Calculated properties

With harmonic transition-state theory on rev-vdW-DF2, we obtain for the reaction Ru(hfac)2(CO)* → Ru(hfac)2* + CO* on Ru(0001) (hfac: hexafluoroacetylacetonate) (remark: this method missed its lab check on barriers; a much lower path may exist) a log₁₀ of the forward rate constant kf (s⁻¹) at 200 °C of -1.8, a log₁₀ of the forward rate constant kf (s⁻¹) at 300 °C of 1.2, a log₁₀ of the forward rate constant kf (s⁻¹) at 400 °C of 3.2 and a log₁₀(k_−1/s⁻¹), reverse step, per site with θ = 1 for each reacting adsorbate, T = 300 °C of -2.3.
With harmonic transition-state theory on rev-vdW-DF2, we obtain for the reaction Mo(PhEt)2* + O* → Mo(cyclo[C(CHCH3)CHCHCHCHCH])(PhEt)* + OH* on Mo(110) precovered with 9.1 O per nm² (1.75 nm² cell, PhEt: ethylbenzene) (remark: this method missed its lab check on clean surfaces' barriers; includes a transfer of charge that depends on the cell, and is probably overstated; may be too fast, as any rise to the separated fragments isn't counted) a log10 of the site-normalized forward rate constant in s⁻¹ at unit coverages, 200 °C of -7.2, a log10 of the site-normalized forward rate constant in s⁻¹ at unit coverages, 300 °C of -3.8 and a log10 of the site-normalized forward rate constant in s⁻¹ at unit coverages, 400 °C of -1.4.